Simulation summary

monoclinic hafnium(IV) oxide, Sr-W pair (SrHf–WHf), charge -1, spin 1/2, about C1 symmetry, nucleus: Hf with 7 O at 2.06 to 2.26 Å, 3.45 Å from the atom with the most spin | DD-PBE0 on HSE06 geometries | ∫(ρ↑ − ρ↓) dV over the atom's Voronoi cell 0.003 electrons
amorphous In-Ga-Zn oxide (In:Ga:Zn = 2:1:1), O atom (bonded to 3 In; 3.56 Å from the defect) at an O vacancy with one H 2.1 Å away (charge -1; as H on metal; the missing O was bonded to 2 Ga and 1 Zn; the metals nearest to the vacant site are Ga at 1.6 Å, Zn at 1.9 Å, Ga at 1.9 Å, Ga at 2.7 Å and Zn at 3.4 Å) | DFT (r2SCAN) (remark: such values missed their lab check; a learned potential made the glass; it may ionize in a larger cell; metals trap two of the electrons, and in HSE06 such forms are almost never as stable as charge +1) | oxygen-17 quadrupolar coupling C_Q 3.79 MHz | EFG asymmetry parameter η 0.06
clean (11-20)-oriented AlN surface, reaction Zn (adatom) + Al (top layer) → Zn (top layer) + Al (adatom) (an adatom's exchange into the top layer), 1.07 nm² cell | ωB97M-V//r2SCAN+rVV10 (remark: not checked against measurements) | reverse activation barrier, largest minimum-to-saddle rise 0.40 eV
elemental rhodium (No. 225), randomly distributed substitutional Sn on Rh sites, 2.9 per 100 lattice sites | DFT (PBEsol) | RMS atomic displacement from lattice sites 0.04 Å | largest principal strain against the perfect crystal at equal volume, in any cell, uncertain by up to 2 points 0.2 %
ordered GeSe0.25S0.75 (No. 2), W incorporated on the Ge sublattice (WGe), an ordered alloy, on the 2i site with 3 S neighbours at a mean 2.44 Å | r2SCAN+rVV10 with HSE06 band edges (remark: spin-orbit coupling matters here, and is left out; less sure for a partly filled d or f shell) | E(0/+1) - E_VBM 0.66 eV | E_CBM - E(0/+1) 0.96 eV | E(-1/0) - E_VBM 0.93 eV | E_CBM - E(-1/0) 0.69 eV | E(-2/-1) - E_VBM 1.18 eV | E_CBM - E(-2/-1) 0.44 eV
an extra He atom in amorphous WSi2, mean over cells | r2SCAN on a learned potential's geometries (remark: a learned potential made the glass) | mean jump length a along the easiest percolation path 1.8 Å
non-crystalline Ga-Zn oxide of metal composition Ga:Zn = 1:2, Ga atom (bonded to 4 O at 1.79 to 1.90 Å), defect-free, quenched sample 6 | DFT (r2SCAN) (remark: such values missed their lab check; a learned potential made the glass) | ⁷¹Ga quadrupolar coupling constant C_Q -19.5 MHz | EFG asymmetry parameter η 0.64
gallium mononitride, Mn-vacancy pair (MnGa–VGa), charge +1, spin 2, about C1 symmetry, nucleus: N with 3 Ga at 1.93 Å, 3.89 Å from the atom with the most spin | hybrid DFT (HSE06) (remark: a state with opposed spins is lower; the ground state is unsure) | ¹⁴N principal hyperfine coupling constant (smallest in magnitude) -0.11 MHz | intermediate-magnitude principal value of the ¹⁴N hyperfine tensor -0.27 MHz | ¹⁴N hyperfine A-tensor eigenvalue with the largest absolute value 28.2 MHz | core-polarization contribution to the ¹⁴N isotropic hyperfine coupling constant -9.64 MHz